DFT results

## cubic AlP (110)/perovskite NdScO$_{3}$ (100) interface
r²SCAN+rVV10 results
work of interfacial separation: 2.07 J m⁻²
minimum distance across the interface d$_{min}$: 1.79 angstrom
interface dipole Δ: 1.63 eV

## fcc Pt (111)/orthorhombic SrZnO$_{2}$ (001) interface
r²SCAN+rVV10 results
remark: this method failed a lab check: work of separation
work of interfacial separation: 1.77 J m⁻²